Computed values

When the HfN/o-HfO2/HfN stack in short circuit ((001)-oriented Pca2_1 film, N-terminated (111) electrodes) (8 cation planes thick, rock-salt HfN strained to fit the film, abrupt single-domain model, polarization counted from cubic fluorite, at the interface that the polarization points toward) is calculated with r2SCAN+rVV10 (remark: not checked against measurements; the electrode is strained by up to 5.8%; an electrode reconstructed; the film reconstructed here), the O(film)–Hf(electrode) contacts per unit interface area is 7.6 per nm², the length of the shortest contact between oxygen in the film and hafnium in the electrode is 2.07 Å, the mean contact distance d(O_film–Hf_electrode) is 2.28 Å, the Hf(film)–N(electrode) contacts per unit interface area is 7.6 per nm², the length of the shortest contact between hafnium in the film and nitrogen in the electrode is 2.11 Å and the mean contact distance d(Hf_film–N_electrode) is 2.14 Å.